Simulation summary

Ge2Y2Te5 in P-3m1, neutral Te vacancy (next to 3 Y), 36-atom cell, from the pure elements by WC (remark: doubtful: it includes the strain energy of another functional's geometry) → ΔEf 3.26 eV
α-zirconium in P6_3/mmc, No. 194 by DFT (PBE) → electronic DOS in a window of about ±0.4 eV centered on the Fermi energy 1.077 states/eV per atom
AlGaIn3P5 in R3m, No. 160, (11-20) face, 8.1 Å film by DFT (PBEsol) → E_vac − E_VBM 5.39 eV
Sn2Ge2Se3Te in Pm, sheet, 1 layer by PBE0@PBE → calculated band-gap energy 1.47 eV
Na4Se5S in Cm by r²SCAN+rVV10 (remark: doubtful) → electron effective mass m* 0.43 m0
NbTiO4 in Cmmm, No. 65 by DFT (PBEsol) → formation enthalpy -2.91 eV atom⁻¹
Ge4SSeTe2 in Pm, As substituting for Se, 1 in 4 by PET-OMAD-S (machine-learned potential) → substitution energy E_sub 0.57 eV
GeSi2C2Sn in Cm, No. 8 by PET-OMat-S (machine-learned potential) → arithmetic mean of the Voigt and Reuss shear moduli 76.47 GPa, VRH Young's modulus 188.7 GPa